First-principles data

At the r²SCAN+rVV10 level, the reaction [C6H5O3P]H* + MoCl5 → [C6H5O3P]MoCl4* + HCl at a full inhibitor layer of phenylphosphonic acid (bound by PhPO3H2 + OH* → PC6H6O3* + H2O; 3.4 per nm²), less one molecule per cell, on a-SiO2 slab with 4.1 surface OH per nm² (1.45 nm² supercell) (remark: not checked against measurements; from a constrained structure, not a true saddle; one patch of a glass that a learned potential made; the products lie above the transition state; the slab has a lower form) shows a ΔETS (vs. separated reactants) of -0.38 eV.

At the transition-state theory on r²SCAN+rVV10 level, the reaction CH3S* + H2 → MeSH + H* at a full inhibitor layer of methanethiol (bound by MeSH + OH* → CH3S* + H2O; 4.5 per nm²) on a-Al2O3 slab with 7.2 surface OH per nm² (cell footprint 1.11 nm², gas pressure set to 10 Pa) (remark: this method missed its lab check on layers' densities and losses; one patch of a glass that a learned potential made; the slab has a lower form) shows a base-10 logarithm of the per-site net rate in s⁻¹ at 150 °C, assuming no competing reactions of -15.1, a base-10 logarithm of the per-site net rate in s⁻¹ at 250 °C, assuming no competing reactions of -11.8, a base-10 logarithm of the per-site net rate in s⁻¹ at 350 °C, assuming no competing reactions of -9.5 and a base-10 logarithm of the per-site net rate in s⁻¹ at 450 °C, assuming no competing reactions of -7.8.

According to r²SCAN+rVV10, an S atom (in C6H13S; bonded to C, and to 4 Mo of the surface) of reacted HexSH (split into C6H13S (on Mo) and H (on Mo)) on Mo(110) (clean surface) (surface coverage 0.89 nm⁻²) (remark: other products may be lower) has a sulfur–carbon bond length of 1.86 angstrom, a d_min(S_ads–Mo_surf) of 2.39 angstrom, a maximum S–Mo bond distance to the substrate of 2.93 angstrom and a Δz above the uppermost heavy atom of the adsorbate-free surface of 1.7 angstrom.

At the r²SCAN+rVV10 level, a free-standing (001) nanosheet of β-Ga2O3 (C2/m) containing 6 layers of cations (indexed on a 12.2 × 3.0 × 5.8 Å cell, 2×1 cell, with 1 × (O replaced by 2 F) on each face per 37 Å² cell) (remark: not checked against measurements) shows a layer-averaged bond length for cation layer 1 (layer 1 outermost, both faces averaged) of 1.936 angstrom, a layer-averaged bond length for cation layer 2 (layer 1 outermost, both faces averaged) of 1.930 angstrom and a layer-averaged bond length for cation layer 3 (layer 1 outermost, both faces averaged) of 1.931 angstrom.

At the DD-PBE0 on r²SCAN geometries level, Ga dissolved interstitially in a-SiCN:H with 21% H (EF = (E_VBM + E_CBM)/2) (remark: not checked against measurements; the glass is a bond-switching model; no lower charge was tried; the guest binds to a flaw of the glass in some cells) shows an equilibrium charge state of 1 e.

At the hybrid DFT (HSE06) level, the V_O-Ge_Zr associate in monoclinic ZrO2 (ground-state configuration in each charge state) (remark: it may have changed its form; not checked against measurements) shows a formation energy at +2% (001) biaxial strain relative to the unstrained crystal, charge state +2, Fermi level at the valence band maximum of 106 meV.

According to hybrid DFT (HSE06), a missing Si atom close to the Si4O5N2/Si(001) heterointerface (8.9 Å into the Si from interface 2, at a site bonded to 4 Si) (remark: one site in one model; a nearby site is lower; a lower state of another sort isn't counted; a broken-symmetry spin state; this method missed its lab check) has a (+1/0) charge transition level above the Si VBM of 0.08 eV, a separation of the Si conduction-band bottom from the +1/0 charge-state transition level, E_CBM − ε of 1.05 eV, a thermodynamic charge-state transition energy (+1/0) measured from the valence band top of amorphous Si4O5N2 of 2.26 eV, a (+1/0) charge transition level below the CBM of amorphous Si4O5N2 of 3.74 eV, a (0/-1) charge transition level above the Si VBM of 0.72 eV and a separation of the Si conduction-band bottom from the 0/-1 charge-state transition level, E_CBM − ε of 0.41 eV.

According to hybrid DFT (HSE06), the F_i-F_O associate in InGaZnO4 (P2/m) (Ga and Zn ordered in rows, charge +2, spin 1, on the O site with 2 Ga and 2 Zn at a mean 1.99 Å, about C1 symmetry, nucleus: O with 1 Ga at 1.82 Å and 2 Zn at 2.10 to 2.13 Å, 5.79 Å from the atom with the most spin) (remark: the defect's images may have set the spin's place) has a ¹⁷O principal hyperfine coupling constant (smallest in magnitude) of 15.2 MHz, an intermediate-magnitude principal value of the ¹⁷O hyperfine tensor of 15.4 MHz, a ¹⁷O principal hyperfine coupling constant (largest in magnitude) of -103 MHz and a core-polarization contribution to the ¹⁷O isotropic hyperfine coupling constant of 34.4 MHz.

At the transition-state theory on r²SCAN+rVV10 level, the reaction HfCp(NMe2)3 → Hf(C5H5)(NMe2)2* + NMe2* (HfCp(NMe2)3 = (cyclopentadienyl)tris(dimethylamido)hafnium) at a full inhibitor layer of octylphosphonic acid (bound by OctPO3H2 → PC8H18O3* + ½ H2; 5.4 per nm²) on bare W(110) slab (cell footprint 1.48 nm², gas pressure set to 10 Pa) (remark: not checked against measurements; a structure isn't fully relaxed; a surface atom is drawn up, over an unknown barrier; from a constrained structure, not a true saddle; its electronic state is in doubt; the final products' energy is unknown; with estimated vibrations) shows a base-10 logarithm of the per-site net rate in s⁻¹ at 150 °C, assuming no competing reactions of -165.8, a base-10 logarithm of the per-site net rate in s⁻¹ at 250 °C, assuming no competing reactions of -135.5 and a base-10 logarithm of the per-site net rate in s⁻¹ at 350 °C, assuming no competing reactions of -114.8.

At the LAK level, BaHg2Tl2 (P4_2/mnm) (DFT-r2SCAN optimised crystal structure) shows a G/A (ballistic) across (001) of 0.306 ×10¹⁵ S/m², a G/A (ballistic) across (100) of 0.211 ×10¹⁵ S/m², a G/A (ballistic) across (110) of 0.213 ×10¹⁵ S/m², a G/A (ballistic) across (101) of 0.296 ×10¹⁵ S/m² and a G/A (ballistic) across (111) of 0.287 ×10¹⁵ S/m².

At the PBE0-D3(BJ)//ωB97X-D3(BJ) level, the gas-phase dissociative ionization e⁻ + MnH(CO) → Mn(CO) + H⁺ + 2 e⁻ (remark: not checked against measurements; a ligand is only loosely held, with no true bond) shows a thermochemical threshold at 0 K of 16.24 eV.

At the HSE06 on r²SCAN+rVV10 geometries level, wurtzite GaN with 33.3% Mg and 16.7% Ta on the cation sublattice (stress-free, single Ga24Mg16Ta8N48 special quasirandom structure, lowest-barrier path found without constraints for polarization reversal in 48 formula units) (remark: not checked against measurements) shows a ΔEsw (switching barrier) of 44.5 meV per formula unit.

According to rev-vdW-DF2//r²SCAN+rVV10, the reaction Hf* + TMEDA(g) → Hf(TMEDA)* (TMEDA = tetramethylethylenediamine) at the added Hf atom (originally bonded to 6 F) on HfF4(100) surface with one added formula unit of HfF4 (1.52 nm² surface cell) (remark: not checked against measurements) has a reaction energy ΔE for taking up the ligand of -2.46 eV.

At the harmonic transition-state theory on RPBE//rev-vdW-DF2 level, the reaction RhCl(CO)2* → RhCl(CO)* + CO* on Rh(111) precovered with 6.0 CH3 per nm² (1.01 nm² cell) (remark: the barrier may be too high, as the path starts above the reactants' lowest state; the layer rearranges into a higher form than its reference, and a lower one may exist; the search may have missed a lower arrangement of the layer; may be too fast, as any rise to the separated fragments isn't counted) shows a log10(k1/s⁻¹), forward step, T = 200 °C of 6.5, a log10(k1/s⁻¹), forward step, T = 300 °C of 7.6, a log10(k1/s⁻¹), forward step, T = 400 °C of 8.3 and a log10 of the probability of reaction per impinging gas molecule at 300 °C, provided the layer does not block it of -2.7.

According to rev-vdW-DF2//r²SCAN+rVV10, the reaction Br* + H* → HBr(g) (recombinative desorption) at neighbouring atoms of two dimers in one row (Si-Br and Si-H) on otherwise clean silicon (001)-(2×1) surface (2.36 nm² surface cell) (remark: r2SCAN+rVV10 missed its lab check on barriers; no saddle was found; the reference surface relaxed to a lower form) has an Ea of 2.41 eV.

According to r²SCAN+rVV10//rev-vdW-DF2, Me-amd adsorbed on Al/Ni-terminated NiAl(110) precovered with 5.3 Al(CH3) per nm² (0.94 nm² cell, Me-amd: N,N'-dimethylacetamidinate) (remark: the same calculation in rev-vdW-DF2 missed its lab check on clean surfaces; an adsorbed state may be short-lived) has an E_form (ref. CH4(g), NH3(g), H2(g)) of 4.66 eV and a shift in adsorption energy vs. the clean surface (positive if weaker) of 0.95 eV.